Calculated properties

At the rev-vdW-DF2 level, Ba7In3O2 (Cmmm, no. 65) shows a cell volume per atom of 32.7 Å^3/atom. At the r²SCAN level, AlCaPd2 (P6_3/mmc, no. 194) shows a cell volume per atom of 19.5 Å^3/atom. According to r²SCAN, Pd6Ag3Sn (C2/m) has a cell volume per atom of 16.0 Å^3/atom. At the r²SCAN level, AlAs3Ca3 (Pnma, no. 62) shows a cell volume per atom of 24.5 Å^3/atom.